{"formula": "Mg3Pd2Au4Zn3", "sg": "Imm2", "xc": "HSE06", "density of electronic states g(E) within roughly 0.4 eV on either side of the Fermi level [states/eV per atom]": 0.253}
{"formula": "TiSn2PtSe8", "sg": "P1", "case": "neutral V_Sn defect (site 2 of 2), 24 atoms per supercell", "xc": "r2SCAN+rVV10", "density of electronic states g(E) within roughly 0.4 eV on either side of the Fermi level [states/eV per atom]": 0.145}
{"formula": "Ta3NbMn2Ru6", "sg": "I4mm", "xc": "MS-PBEl", "density of electronic states g(E) within roughly 0.4 eV on either side of the Fermi level [states/eV per atom]": 0.531, "electron spin polarization in an energy window around EF [%]": 11.18, "maximum atom-resolved spin moment [Bohr magnetons]": 3.848}
{"formula": "Ta3Nb5C6Si2", "sg": "P3m1", "case": "W substituting for Ta (site 3 of 3), 11.1% W", "xc": "PBEsol", "remark": "doubtful", "density of electronic states g(E) within roughly 0.4 eV on either side of the Fermi level [states/eV per atom]": 0.407}
{"formula": "V7PbAl4C4", "sg": "Cm", "case": "well-separated dopants", "xc": "rev-vdW-DF2", "density of electronic states g(E) within roughly 0.4 eV on either side of the Fermi level [states/eV per atom]": 0.616}
{"formula": "TaNi2AlGe2", "sg": "I4mm", "xc": "SCAN", "density of electronic states g(E) within roughly 0.4 eV on either side of the Fermi level [states/eV per atom]": 0.380}
{"formula": "Ti2AlC MAX phase", "sg": "P63/mmc", "case": "Pt substituting for Ti, 25% Pt", "xc": "LDA", "density of electronic states g(E) within roughly 0.4 eV on either side of the Fermi level [states/eV per atom]": 0.533}
{"formula": "ScTeS", "sg": "Cmcm", "xc": "HSE06", "density of electronic states g(E) within roughly 0.4 eV on either side of the Fermi level [states/eV per atom]": 0.192}